First-principles data

We ran rev-vdW-DF2 on Al(CH3CH(CH2)CH3)F adsorbed on Al-terminated D023-ZrAl3(110) and found that its nearest surface Zr distance from adsorbate Al is 2.81 Å, its nearest-neighbour distance from adsorbate Al to surface Al is 2.85 Å, its nearest surface Al distance from adsorbate F is 1.87 Å, its Al–C bond distance in the adsorbate is 1.99 Å, its longest intra-adsorbate C-C bond length is 1.54 Å and its Al–F bond distance in the adsorbate is 1.88 Å.